DFT results

With DFT (r2SCAN), we obtain for RuV3S6 (space group P6_322) a bulk modulus B0 of 80 GPa. Calculations on PbPd(IO3)4 (space group P1) with DFT (r2SCAN) yield a bulk modulus B0 of 26 GPa. With DFT (r2SCAN), we obtain for RhIrZn4Si2 (space group P-6m2) a bulk modulus B0 of 159 GPa. With DFT (r2SCAN), we obtain for Cu2S (space group Pnma) a bulk modulus B0 of 67 GPa. Calculations on C2H5ClN6PbS (space group P21/c) with r²SCAN+rVV10 yield a bulk modulus B0 of 26 GPa. Calculations on La6RuGa2 (space group P-62m) with DFT (r2SCAN) yield a bulk modulus B0 of 49 GPa. With DFT (r2SCAN), we obtain for LaY2Ni2B2N3 (space group I4/mmm) a bulk modulus B0 of 170 GPa. Calculations on Ag2Ga2GeO6 (space group C2/m) with DFT (r2SCAN) yield a bulk modulus B0 of 125 GPa. Calculations on Sc2Se3 (scandium(III) selenide) (space group P2_1/m) with r²SCAN+rVV10 yield a bulk modulus B0 of 48 GPa. Calculations on SrAgMnTe3 (space group P2_1/m) with r²SCAN+rVV10 yield a bulk modulus B0 of 37 GPa. Calculations on Sc5GeS4 (space group I4/m) with DFT (r2SCAN) yield a bulk modulus B0 of 98 GPa. Calculations on ZrPdAl (space group P-62c) with DFT (r2SCAN) yield a bulk modulus B0 of 146 GPa.